DFT results

Formula, Space group, Method, Remark, Heat of formation [eV per atom], lab value
HfLaP2, "R-3m, rhombohedral", RPA@r²SCAN, doubtful: it includes the strain energy of another functional's geometry, -1.48, -
GaCuSe2, "P42/m, tetragonal", HSE06, -, -0.53, "GaCuSe2 (I-42d): formation enthalpy -316.6 kJ/mol, or -0.8203 eV/atom"
MgMnGe, "I4mm, tetragonal", SCAN+rVV10, -, 0.00, -
Ti3TaSe6Te2, "P-6m2, hexagonal", rev-vdW-DF2, -, -0.84, -
Ga4Cu2VZr, "P4mm, tetragonal", GGA-PBEsol, -, -0.24, -
TaLu2LaO7, "Cmcm, orthorhombic", SCAN+rVV10, doubtful: it includes the strain energy of another functional's geometry, -3.78, -
RuAlTi2N4, "P-6m2, hexagonal", MS-PBEl, -, -0.59, -
NiMn4, "I4/m, tetragonal", r²SCAN, doubtful: it includes the strain energy of another functional's geometry, 0.42, -